{"compound": "CsRbTe₃", "space_group": "Cc, monoclinic", "system": "neutral Cs_Rb, 30-atom host supercell, chemical potentials taken from the elemental phases", "method": "PBEsol", "defect formation energy [eV]": -0.1}
{"compound": "Ir3Rh", "space_group": "C2/m", "system": "neutral Ir-on-Rh antisite, 32-atom cell, Ir-rich", "method": "PBEsol", "defect formation energy [eV]": 0.0}
{"compound": "Ca₂RhPd", "space_group": "Fm3̄m, cubic", "system": "neutral Hᵢ, 32-atom host supercell, chemical potentials taken from the elemental phases", "method": "PBEsol", "defect formation energy [eV]": -0.8}
{"compound": "Ti₅Ga₂N₃", "space_group": "R3̄m, rhombohedral", "system": "neutral V_Ti (site 3 of 3), 40-atom host supercell, chemical potentials taken from the elemental phases", "method": "r²SCAN+SOC", "remark": "doubtful: it includes the strain energy of another functional's geometry", "defect formation energy [eV]": 3.0}
{"compound": "TiPt₅P", "space_group": "P4/mmm, tetragonal", "system": "neutral Ti_P, 28-atom host supercell, chemical potentials taken from the elemental phases", "method": "r²SCAN+D3(BJ)-ATM", "defect formation energy [eV]": -0.5}
{"compound": "TlMnVBr₆", "space_group": "P312, trigonal", "system": "neutral Hᵢ, 27-atom host supercell, chemical potentials taken from the elemental phases", "method": "MACE-MPA-0 (machine-learned potential)", "defect formation energy [eV]": 0.8}
{"compound": "RbMnAs", "space_group": "P4/nmm, tetragonal", "system": "neutral Mn_As, 24-atom host supercell, chemical potentials taken from the elemental phases", "method": "HSE06", "remark": "doubtful: it includes the strain energy of another functional's geometry", "defect formation energy [eV]": 6.0}
{"compound": "InGa2B2As5", "space_group": "Cm", "system": "neutral As vacancy (site 1 of 5), 30-atom cell, from the pure elements", "method": "LDA", "remark": "doubtful: it includes the strain energy of another functional's geometry", "defect formation energy [eV]": 0.8}
{"compound": "YAl₆", "space_group": "P4/nbm, tetragonal", "system": "neutral Oᵢ, aluminum-rich, 28 atoms/cell", "method": "GAM", "remark": "doubtful: it includes the strain energy of another functional's geometry", "defect formation energy [eV]": -2.1}
{"compound": "Y₂Ir₃Ga", "space_group": "R3̄m, rhombohedral", "system": "neutral V_Ga, 24-atom host supercell, chemical potentials taken from the elemental phases", "method": "r²SCAN", "defect formation energy [eV]": 3.0}
{"compound": "La₃Pt₄Ge₄", "space_group": "Immm, orthorhombic", "system": "neutral Geᵢ, 33-atom host supercell, chemical potentials taken from the elemental phases", "method": "HSE06", "remark": "doubtful: it includes the strain energy of another functional's geometry", "defect formation energy [eV]": 1.7}
{"compound": "Pb4Sn3S5Se2", "space_group": "Cm", "system": "neutral Li interstitial, 42-atom cell, from the pure elements", "method": "r²SCAN+SOC", "remark": "doubtful: it includes the strain energy of another functional's geometry", "defect formation energy [eV]": -0.6}
{"compound": "cubic perovskite RbMnCl₃", "system": "neutral V_Cl, 40-atom host supercell, chemical potentials taken from the elemental phases", "method": "r²SCAN", "remark": "doubtful: it includes the strain energy of another functional's geometry", "defect formation energy [eV]": 4.7}
{"compound": "Ti₇As₂S₂", "space_group": "Imm2, orthorhombic", "system": "neutral V_S, 33-atom host supercell, chemical potentials taken from the elemental phases", "method": "PET-OMAD-S (machine-learned potential)", "defect formation energy [eV]": 4.5}
{"compound": "Ruddlesden-Popper K₃Cu₂F₇", "system": "neutral V_F (site 3 of 3), 24-atom host supercell, chemical potentials taken from the elemental phases", "method": "r²SCAN+rVV10", "defect formation energy [eV]": 3.7}
{"compound": "Ru5Rh7", "space_group": "P2/m", "system": "neutral He interstitial, 24-atom cell, Ru-rich", "method": "r²SCAN+rVV10", "defect formation energy [eV]": 5.3}
{"compound": "Nb₃Ru₅B₂", "space_group": "P4/mbm, tetragonal", "system": "neutral V_Ru (4-fold site), 40-atom host supercell, chemical potentials taken from the elemental phases", "method": "OFR2", "remark": "doubtful: it includes the strain energy of another functional's geometry", "defect formation energy [eV]": 2.7}
{"compound": "Mg₂Sc₃Pd₃", "space_group": "P6₃/mcm, hexagonal", "system": "neutral Pd_Sc, 32-atom host supercell, chemical potentials taken from the elemental phases", "method": "r²SCAN", "defect formation energy [eV]": 0.4}
{"compound": "Mg3ScNi4", "space_group": "P4/mmm", "system": "neutral Mg vacancy (next to 5 Mg, 8 Ni and 1 Sc), 32-atom cell, from the pure elements", "method": "LDA", "remark": "doubtful: it includes the strain energy of another functional's geometry", "defect formation energy [eV]": 3.0}
{"compound": "Pb₂Sn₂S₃Te", "space_group": "P1̄, triclinic", "system": "neutral V_Sn, 32-atom host supercell, chemical potentials taken from the elemental phases", "method": "BEEF-vdW", "remark": "doubtful: it includes the strain energy of another functional's geometry", "defect formation energy [eV]": 1.2}
{"compound": "HfTi₄Se₈Te₂", "space_group": "P3̄m1, trigonal", "system": "neutral Tiᵢ, 45-atom host supercell, chemical potentials taken from the elemental phases", "method": "PET-MAD-S 1.6 (machine-learned potential)", "remark": "doubtful: it includes the strain energy of another functional's geometry", "defect formation energy [eV]": -1.2}
{"compound": "ordered Ta₀.₅Nb₀.₅N", "space_group": "P321, trigonal", "system": "neutral V_N (next to 3 Nb and 2 Ta), 36-atom host supercell, chemical potentials taken from the elemental phases", "method": "PBEsol", "defect formation energy [eV]": 3.5}
{"compound": "ordered CdS₀.₇₅Te₀.₂₅", "space_group": "Pm, monoclinic", "system": "neutral V_Cd (site 2 of 4), 32-atom host supercell, chemical potentials taken from the elemental phases", "method": "r²SCAN+rVV10", "remark": "doubtful: it includes the strain energy of another functional's geometry", "defect formation energy [eV]": 4.0}
{"compound": "Fe₂Co₃Pt", "space_group": "P4/mmm, tetragonal", "system": "neutral V_Pt, 24-atom host supercell, chemical potentials taken from the elemental phases", "method": "PBEsol", "defect formation energy [eV]": 1.9}